With PBEsol, we obtain for orthorhombic BiPbCdSb (space group I212121) a volume per atom of 37.2 Å^3/atom. Calculations on V3SnO8 (space group P2) (+1.5% biaxial strain in the (100) plane) with r²SCAN yield a cell length a of 4.465 Å, a lattice constant b of 5.592 Å, a unit cell dimension c of 5.012 Å, a ρ of 5.301 g/cm3, a mean distance to the closest neighbouring atom of 1.870 Å and a shortest V–neighbor distance in the first coordination shell of 1.823 Å. With HSE06, we obtain for Sc2CoGaGe (space group C2/m) (on the lattice of Sc2CoSiGe) a N(E) within ~0.2 eV of E_F of 0.425 states/eV per atom. Calculations on orthorhombic MoTiTa2Si4 (space group Pmm2) with r2SCAN+SOC yield a calculated electronic band gap of 0.00 eV. Calculations on monoclinic VMgF6 (space group C2/m) (+2% (100) biaxial strain, out-of-plane dimension fixed) with HISS yield a calculated electronic band gap of 3.84 eV. Calculations on Mn6FeGaC2 (space group Fm-3m) with PBEsol yield an average nearest-neighbor distance at the 6-coordinate C site of 1.893 Å. With r2SCANh, we obtain for orthorhombic PbSiOSe2 (space group P212121) a calculated direct gap E_g,dir of 2.576 eV. Calculations on Pb3In4O9 (space group R32) (on the lattice of Ba3In4O9) with EV93 yield an electron effective mass of 0.78 m0. With r²SCAN, we obtain for orthorhombic AuYOS (space group Cmme) a calculated direct gap E_g,dir of 0.775 eV. With PET-OMat-S (machine-learned potential), we obtain for tetragonal V2NbZrGe2 (space group P4mm) an elastic stiffness c44 of 88.78 GPa and a Poisson's ratio ν_H in the Hill approximation of 0.349. With HSE06, we obtain for trigonal Mo3WSSe7 (space group P3m1) (remark: doubtful: it includes the strain energy of another functional's geometry) a formation energy per atom of -0.70 eV per atom. Calculations on orthorhombic Ca3SiO (space group Imma) (under uniaxial strain of -0.5% in the [010] direction) with SOGGA yield a strain energy of 0.230 meV per atom and a longitudinal stress in uniaxial tension (+) or compression (−) of -0.629 GPa. With r2SCAN+SOC, we obtain for weberite-type NbLa3O7 (space group Pnma) (remark: doubtful) an electron effective mass of 1.60 m0. Calculations on tetragonal OsLa5Se4 (space group I4/m) with rev-vdW-DF2 (remark: doubtful: it includes the strain energy of another functional's geometry) yield a formation energy per atom of -1.56 eV per atom. Calculations on orthorhombic Pt6GeSi2 (space group Cmmm) with AM05 yield a N(E) within ~0.4 eV of E_F of 0.273 states/eV per atom. With HSE06, we obtain for ZnTl3AsSe4 (space group P1) (+1% biaxial strain in the (001) plane, other dimensions held) a calculated electronic band gap of 0.77 eV.